1. Mg2CdZnO4 (R-3m), (11-20) surface, 6.1 Å film: DFT (PBEsol) surface energy 1.65 J/m2
2. Si1 Ti2 Zn1(110) (Pmmm), d_slab = 6.8 Å: DFT (PBEsol) surface energy 2.09 J/m2
3. Co1 Ge1 Ni1 Si1(001) (P2_1/m), d_slab = 5.8 Å: MACE-MPA-0 (machine-learned potential) surface energy 1.38 J/m2
4. Ga1 Li1 S1 Se1(100) (Pmn2_1), d_slab = 9.7 Å: PET-OMat-S (machine-learned potential) surface energy 0.22 J/m2
5. Co1 Fe2(010) (Fmmm), d_slab = 9.9 Å: DFT (PBEsol) surface energy 2.74 J/m2
6. Si3CGe2 (I-4m2), (100) surface, 7.2 Å film: PET-OMAD-S (machine-learned potential) surface energy 1.08 J/m2
7. Al1 As2 Ga2 N1(010) (Imm2), d_slab = 5.7 Å: optB88-vdW (remark: doubtful: it includes the strain energy of another functional's geometry) surface energy 0.82 J/m2
8. TiNb2Al9 (C2/m), (100) surface, 20.4 Å film: DFT (PBE) (remark: doubtful: it includes the strain energy of another functional's geometry) surface energy 1.68 J/m2